Simulation summary

According to HISS, the interstitial H$_2$ molecule in Ga$_2$O$_3$ (amorphous) (remark: a learned potential made the glass; not checked against measurements) has a standard deviation over sites beside voids of the lowest single-hop barrier (charge 0, from H2 to one H on metal and a hydroxyl) of 0.36 eV and a standard deviation over sites beside voids of the lowest single-hop barrier (charge 0, H2 moves to another place) of 0.21 eV.